First-principles data

Calculations on the band of the Mo-N stretch of NH2 bonded to Mo (mixed with the motion of the slab's own bonds; one mode per cell) at the reacting site after the step O-MoOCl3* + NH3 → O-MoOCl2(NH2)* + HCl (earlier: MoOCl4 binds at O-H and loses Cl as HCl) on α-cristobalite SiO2(101) with 4.9 single silanols per nm² (1.6 nm² cell) with rev-vdW-DF2 (remark: not checked against measurements; the product may have lower forms; less sure, as it couples to atoms that were held) yield an infrared intensity per cell for polarization perpendicular to the surface of 0.0 km/mol.